Calculated properties

Calculations on TaNbAgS4 in P3m1 with r2SCAN+D3(BJ)-ATM yield an energy of formation of -1.1 eV per atom.